{"compound": "UAuSb2", "space_group": "P4/nmm, no. 129", "system": "neutral U vacancy, 32-atom cell, from the pure elements", "method": "DFT (PBEsol)", "formation energy [eV]": 1.10}
{"compound": "PbSn5Te6", "space_group": "C2/m, no. 12", "method": "DFT (PBEsol)", "formation energy [eV per atom]": -0.30}
{"compound": "YScIn2N4", "space_group": "P4mm", "system": "(110) surface, 7.0 Å film", "method": "r2SCAN meta-GGA", "electron affinity [eV]": 3.00}
{"compound": "FeRh2In", "space_group": "Fm-3m, no. 225", "system": "(110) surface plane, 6.5 Å film", "method": "HSE06 hybrid DFT", "remark": "doubtful: it includes the strain energy of another functional's geometry", "surface energy [J/m²]": 1.72}